Task: estimate the G0W0@r2SCAN, before the exciton result for RbNaSe2O7 (P-1).
Answer: calculated G₀W₀ quasiparticle gap (excitonic effects neglected) 7.08 eV

Q: What does G0W0@r2SCAN, before the exciton give for Sr2VO4Cl (Pbcm)?
A: The calculated G₀W₀ quasiparticle gap (excitonic effects neglected) is 6.55 eV.

Task: estimate the G0W0@r2SCAN, before the exciton result for alpha-HgS.
Answer: calculated G₀W₀ quasiparticle gap (excitonic effects neglected) 2.37 eV

Task: estimate the G0W0@r2SCAN, before the exciton result for monoclinic Ga$_{2}$O$_{3}$.
Answer: calculated G₀W₀ quasiparticle gap (excitonic effects neglected) 4.85 eV

Task: estimate the G0W0@r2SCAN, before the exciton result for hexagonal InAlS$_{3}$ (P6$_{1}$).
Answer: calculated G₀W₀ quasiparticle gap (excitonic effects neglected) 3.91 eV

Q: What does G0W0@r2SCAN, before the exciton give for rhombohedral Ba$_{3}$La$_{4}$O$_{9}$ (R3)?
A: The calculated G₀W₀ quasiparticle gap (excitonic effects neglected) is 4.87 eV.

Q: What does G0W0@r2SCAN, before the exciton give for trigonal ZrGe$_{2}$O$_{6}$ (P$\bar{3}$1m)?
A: The calculated G₀W₀ quasiparticle gap (excitonic effects neglected) is 5.88 eV.

Q: What does G0W0@r2SCAN, before the exciton give for monoclinic BaSrLuBiO$_{6}$ (Pc)?
A: The calculated G₀W₀ quasiparticle gap (excitonic effects neglected) is 3.61 eV.

Task: estimate the G0W0@r2SCAN, before the exciton result for monoclinic Lu$_{2}$O$_{2}$(O$_{2}$) (C2/m).
Answer: calculated G₀W₀ quasiparticle gap (excitonic effects neglected) 6.43 eV

Q: What does G0W0@r2SCAN, before the exciton give for trigonal K$_{4}$Hf$_{5}$O$_{12}$ (P$\bar{3}$m1)?
A: The calculated G₀W₀ quasiparticle gap (excitonic effects neglected) is 5.39 eV.

Q: What does G0W0@r2SCAN, before the exciton give for tetragonal ordered Sn$_{0.5}$Ge$_{0.5}$O$_{2}$ (I4$_{1}$md)?
A: The calculated G₀W₀ quasiparticle gap (excitonic effects neglected) is 3.53 eV.

Task: estimate the G0W0@r2SCAN, before the exciton result for scheelite HfGeO$_{4}$.
Answer: calculated G₀W₀ quasiparticle gap (excitonic effects neglected) 6.86 eV

Q: What does G0W0@r2SCAN, before the exciton give for monoclinic BaBe(PO$_{4}$)F (Cc)?
A: The calculated G₀W₀ quasiparticle gap (excitonic effects neglected) is 9.67 eV.

Task: estimate the G0W0@r2SCAN, before the exciton result for Zn$_{2}$SiO$_{4}$-III (Pnma).
Answer: calculated G₀W₀ quasiparticle gap (excitonic effects neglected) 5.81 eV

Task: estimate the G0W0@r2SCAN, before the exciton result for Ba3V4O13 (C2/c).
Answer: calculated G₀W₀ quasiparticle gap (excitonic effects neglected) 5.47 eV

Task: estimate the G0W0@r2SCAN, before the exciton result for orthorhombic NaNd(CO$_{3}$)$_{2}$ (Pmc2$_{1}$) (remark: 4f levels left out).
Answer: calculated G₀W₀ quasiparticle gap (excitonic effects neglected) 7.35 eV

Q: What does G0W0@r2SCAN, before the exciton give for orthorhombic Ba$_{2}$PdH$_{4}$ (Pnma)?
A: The calculated G₀W₀ quasiparticle gap (excitonic effects neglected) is 2.56 eV.

Task: estimate the G0W0@r2SCAN, before the exciton result for cubic Sr$_{2}$AlNbO$_{6}$ (Fm$\bar{3}$m).
Answer: calculated G₀W₀ quasiparticle gap (excitonic effects neglected) 5.12 eV

Task: estimate the G0W0@r2SCAN, before the exciton result for rhombohedral Y$_{6}$WO$_{12}$ (R$\bar{3}$).
Answer: calculated G₀W₀ quasiparticle gap (excitonic effects neglected) 5.20 eV

Task: estimate the G0W0@r2SCAN, before the exciton result for monoclinic CeTeO$_{5}$ (C2/c).
Answer: calculated G₀W₀ quasiparticle gap (excitonic effects neglected) 4.26 eV

Q: What does G0W0@r2SCAN, before the exciton give for defect chalcopyrite HgIn2Te4 (I-4)?
A: The calculated G₀W₀ quasiparticle gap (excitonic effects neglected) is 1.43 eV.

Q: What does G0W0@r2SCAN, before the exciton give for AgAlO2 (Pna21)?
A: The calculated G₀W₀ quasiparticle gap (excitonic effects neglected) is 2.85 eV.

Task: estimate the G0W0@r2SCAN, before the exciton result for Sr3GeO5 (I4cm).
Answer: calculated G₀W₀ quasiparticle gap (excitonic effects neglected) 5.39 eV

Q: What does G0W0@r2SCAN, before the exciton give for rutile GeO$_{2}$ (P4$_{2}$/mnm)?
A: The calculated G₀W₀ quasiparticle gap (excitonic effects neglected) is 4.40 eV.

Task: estimate the G0W0@r2SCAN, before the exciton result for tetragonal Zn$_{4}$TeSe$_{2}$S (I$\bar{4}$2m).
Answer: calculated G₀W₀ quasiparticle gap (excitonic effects neglected) 2.85 eV

Task: estimate the G0W0@r2SCAN, before the exciton result for rhombohedral CaHg(CO$_{3}$)$_{2}$ (R$\bar{3}$).
Answer: calculated G₀W₀ quasiparticle gap (excitonic effects neglected) 4.59 eV

Task: estimate the G0W0@r2SCAN, before the exciton result for antifluorite Mg$_{2}$C.
Answer: calculated G₀W₀ quasiparticle gap (excitonic effects neglected) 1.64 eV

Q: What does G0W0@r2SCAN, before the exciton give for hexagonal ordered W$_{0.25}$Mo$_{0.75}$Se$_{2}$ (P$\bar{6}$m2)?
A: The calculated G₀W₀ quasiparticle gap (excitonic effects neglected) is 1.30 eV.

Task: estimate the G0W0@r2SCAN, before the exciton result for Y3AlSe6 (Cmc21).
Answer: calculated G₀W₀ quasiparticle gap (excitonic effects neglected) 3.19 eV

Task: estimate the G0W0@r2SCAN, before the exciton result for α-LiFeO2-type LiInO$_{2}$.
Answer: calculated G₀W₀ quasiparticle gap (excitonic effects neglected) 3.92 eV

Q: What does G0W0@r2SCAN, before the exciton give for MgSb2O6 (P42/mnm)?
A: The calculated G₀W₀ quasiparticle gap (excitonic effects neglected) is 3.87 eV.

Task: estimate the G0W0@r2SCAN, before the exciton result for monoclinic SrTi(PO$_{4}$)$_{2}$ (C2/c).
Answer: calculated G₀W₀ quasiparticle gap (excitonic effects neglected) 5.55 eV